Q: What does r²SCAN+rVV10 give for CsBiS2 (C2/c)?
A: The shear elastic modulus is 6 GPa and the E-modulus is 16 GPa.

Q: What does r2SCAN give for orthorhombic RbK2Ag2Au5 (No. 65)?
A: The mean atomic volume is 27.3 Å^3/atom.

Experiment gives H4P4O12 (amorphous) a density of 2.18 g/cm³ (83 K, gas volumetry).
Task: estimate the r2SCAN result for tetragonal H4P4O12 (No. 82).
Answer: density 1.67 g/cm³ and cohesive energy per atom 4.71 eV/atom

Task: estimate the r2SCAN result for In2TeO6 (P321).
Answer: optical dielectric constant calculated with r2SCAN 4.00

Task: estimate the HSEsol result for tetragonal Li2BaGeS4 (No. 121).
Answer: mean atomic volume 21.8 Å^3/atom

Task: estimate the r²SCAN+U result for tetragonal CoF4 (cobalt tetrafluoride) (No. 109).
Answer: maximum spin polarization of the current over all directions 0.0 %, maximal altermagnetic spin-splitting energy 0.00 eV, average altermagnetic spin splitting 0.000 eV and energy gain of the most stable altermagnetic configuration over the lowest non-altermagnetic one -1.6 meV per magnetic atom

Task: estimate the PBEsol+U+V result for spherocobaltite (cobalt(II) carbonate).
Answer: PBEsol+U+V d-orbital weight at the VBM 11 %, mean U_LR 7.85 eV and mean linear-response V (metal–ligand) 0.95 eV

Q: What does PBE give for orthorhombic CsTlSnTe3 (No. 63)?
A: The net magnetic moment μ is 0.00 μB per atom.

Task: estimate the r2SCAN result for tetragonal AgGaI4 (No. 82).
Answer: mean atomic volume 41.3 Å^3/atom

Task: estimate the r²SCAN+U result for trigonal Mn2SeO6 (No. 149).
Answer: max. atomic moment 4.28 μ_B, μ_0M_s 0.99 T and energy change from FM to the most stable non-FM ordering 4 meV per magnetic atom

Q: What does r²SCANh give for monoclinic Li3B13N14 (No. 4)?
A: The computed smallest direct band-gap energy E_g,dir is 2.96 eV, the density is 2.06 g/cm³ and the decomposition energy ΔE_d (compound minus competing phases) is 40 meV/atom.

Task: estimate the r2SCAN result for tetragonal LiCu2F6 (No. 136).
Answer: heat of formation -2.10 eV/atom

Task: estimate the HSE06 result for trigonal Cs4ZnSbCl3 (No. 156).
Answer: computed bandgap energy 1.23 eV

In experiments on Fe2O3 (maghemite), the saturation moment per atom is 0.472 μB (powder).
Task: estimate the r²SCAN+U result for orthorhombic Fe2O3 (iron sesquioxide) (No. 73).
Answer: net magnetic moment μ 0.00 μB per atom

Q: What does r²SCAN+U give for NaFeI2F2 (I4122)?
A: The heat of formation is -1.60 eV/atom.

Q: What does r2SCAN give for MnFeIrO4 (Imma)?
A: The density is 7.76 g/cm³, the decomposition energy ΔE_d (compound minus competing phases) is 167 meV/atom, the cohesive energy per atom is 5.17 eV/atom and the DOS at E_F is 0.04 per eV per atom.